trigonal MoSi$_2$C$_3$ [No. 156], neutral Si vacancy (site 2 of 2), 24-atom simulation cell, with respect to the elemental phases | DFT-PBEsol (remark: doubtful: it includes the strain energy of another functional's geometry) | E$_f$ 5.22 eV
Si4C3Ge [Amm2], neutral Ge interstitial, 48-atom cell, from the pure elements | r2SCAN+rVV10 (remark: doubtful: it includes the strain energy of another functional's geometry) | E$_f$ 4.83 eV
trigonal ordered GaTe$_{0.5}$Se$_{0.5}$ [No. 156], neutral Se vacancy (site 2 of 2), 32-atom simulation cell, with respect to the elemental phases | DFT (LDA) (remark: doubtful: it includes the strain energy of another functional's geometry) | E$_f$ 3.24 eV
trigonal Zr$_3$CN$_2$ [No. 164], neutral Zr vacancy (next to 3 C and 3 N), 24-atom simulation cell, with respect to the elemental phases | DFT-PBEsol | E$_f$ 5.81 eV
trigonal ordered In$_{0.5}$Ga$_{0.5}$As [No. 156], neutral In-on-Ga antisite defect, 36-atom simulation cell, with respect to the elemental phases | DFT-PBEsol | E$_f$ 0.13 eV
AlVC2 [R3m], neutral H interstitial, 28-atom cell, from the pure elements | DFT-PBEsol | E$_f$ 0.15 eV
Zn5S4Se [I-4], neutral Se-on-S antisite, 30-atom cell, from the pure elements | PET-OMat-S+D3(BJ) (machine-learned potential) | E$_f$ 0.48 eV
Cd6Se5Te [P1], neutral Se vacancy (site 3 of 5), 24-atom cell, from the pure elements | MACE-MPA-0 (machine-learned potential) | E$_f$ 2.58 eV
triclinic Al$_5$PSbAs$_3$ [No. 1], neutral Al vacancy (next to 2 As and 2 Sb), 30-atom simulation cell, with respect to the elemental phases | DFT (LDA) (remark: doubtful: it includes the strain energy of another functional's geometry) | E$_f$ 3.11 eV
monoclinic ordered In$_{0.4}$Al$_{0.6}$Sb [No. 8], neutral Sb vacancy (site 3 of 5), 30-atom simulation cell, with respect to the elemental phases | PBE+D3(BJ) (remark: doubtful: it includes the strain energy of another functional's geometry) | E$_f$ 3.24 eV
SnSiO4 [Pc], neutral O interstitial, 24-atom cell, from the pure elements | DFT-PBEsol | E$_f$ 1.22 eV
monoclinic AlGa$_5$In$_2$N$_8$ [No. 6], neutral N vacancy (site 8 of 8), 32-atom simulation cell, with respect to the elemental phases | r2SCAN+D4 (remark: doubtful: it includes the strain energy of another functional's geometry) | E$_f$ 4.33 eV
GaP [R-3m], neutral P vacancy, 28-atom cell, Ga-rich | PET-OMat-S (machine-learned potential) | E$_f$ 1.78 eV
monoclinic Al$_4$In$_4$As$_3$Sb$_5$ [No. 8], neutral As vacancy (site 2 of 3), 48-atom simulation cell, with respect to the elemental phases | DFT-PBEsol | E$_f$ 3.30 eV
rhombohedral AlAg [No. 166], neutral Ag-on-Al antisite defect, supercell of 32 atoms, under aluminum-rich conditions | DFT (LDA) (remark: doubtful: it includes the strain energy of another functional's geometry) | E$_f$ 0.02 eV
hexagonal AuK$_5$PAs [No. 186], neutral Au vacancy, 32-atom simulation cell, with respect to the elemental phases | SevenNet-l3i5 (machine-learned potential) | E$_f$ 2.06 eV
CoNi3Si4 [Pm], neutral Ni vacancy (site 2 of 3), 32-atom cell, from the pure elements | DFT-PBEsol | E$_f$ 2.08 eV
rhombohedral ordered In$_{0.5}$Al$_{1.5}$O$_3$ [No. 146], neutral In vacancy, 40-atom simulation cell, with respect to the elemental phases | MACE-MPA-0 (machine-learned potential) | E$_f$ 6.93 eV
MnPtSb [F-43m], neutral Pt vacancy, 24-atom cell, from the pure elements | optB88-vdW (remark: doubtful: it includes the strain energy of another functional's geometry) | E$_f$ 1.76 eV
rhombohedral PtTe [No. 166], neutral Te-on-Pt antisite defect, supercell of 28 atoms, under platinum-rich conditions | MACE-MPA-0 (machine-learned potential) (remark: doubtful: it includes the strain energy of another functional's geometry) | E$_f$ 1.83 eV
trigonal SnTiS$_3$Se [No. 156], neutral interstitial S, 24-atom simulation cell, with respect to the elemental phases | PBE+D3(BJ) | E$_f$ 1.44 eV
InYSc2N4 [Pmm2], neutral N vacancy (site 2 of 4), 32-atom cell, from the pure elements | PET-OMat-S (machine-learned potential) | E$_f$ 1.98 eV
TiZnTe4 [P2/m], neutral Zn vacancy defect (Vac_Zn), 24-atom cell, chemical potentials of the pure elements | DFT-PBEsol | E$_f$ 0.85 eV
tetragonal Ga$_2$S$_2$Te [No. 109], neutral Ga vacancy, 30-atom simulation cell, with respect to the elemental phases | PBE+D3(BJ) (remark: doubtful: it includes the strain energy of another functional's geometry) | E$_f$ 2.92 eV
orthorhombic ordered Hf$_{0.25}$Zr$_{0.75}$O$_2$ [No. 25], neutral O vacancy (site 6 of 6), 24-atom simulation cell, with respect to the elemental phases | SevenNet-0 (machine-learned potential) | E$_f$ 6.04 eV
rhombohedral ordered Sc$_{0.5}$In$_{0.5}$N [No. 166], neutral Sc-on-In antisite defect, 28-atom simulation cell, with respect to the elemental phases | SevenNet-0 (machine-learned potential) | E$_f$ -4.61 eV
CuPt-ordered GaP$_{0.5}$As$_{0.5}$, neutral As vacancy, 28-atom simulation cell, with respect to the elemental phases | DFT-PBEsol | E$_f$ 3.05 eV
monoclinic ordered Ge$_{0.5}$Si$_{2.5}$N$_4$ [No. 6], neutral N vacancy (site 6 of 8), 28-atom simulation cell, with respect to the elemental phases | PBE+D3 (remark: doubtful: it includes the strain energy of another functional's geometry) | E$_f$ 5.45 eV
trigonal ordered MoS$_{1.5}$Se$_{0.5}$ [No. 156], neutral Se-on-Mo antisite defect (next to 3 S and 3 Se), 24-atom simulation cell, with respect to the elemental phases | DFT (LDA) (remark: doubtful: it includes the strain energy of another functional's geometry) | E$_f$ 5.81 eV
orthorhombic ordered Si$_{0.5}$Ge$_{0.25}$Sn$_{0.25}$ [No. 25], neutral Sn vacancy, in-plane biaxial strain of +2%, (001)-oriented ({001} in the tetragonal setting), supercell size 32 atoms, elemental reference states | revTPSS (remark: doubtful: it includes the strain energy of another functional's geometry) | E$_f$ 2.23 eV
orthorhombic ordered Ge$_{1.5}$Si$_{1.5}$N$_4$ [No. 44], neutral Si vacancy (6-fold site), 28-atom simulation cell, with respect to the elemental phases | DFT (r2SCAN) (remark: doubtful: the cell, or its vacuum, may be too small for this result) | E$_f$ 9.01 eV
rhombohedral MnS (manganese(II) sulfide) [No. 166], neutral S vacancy, supercell of 28 atoms, under manganese-rich conditions | DFT-PBE | E$_f$ 1.90 eV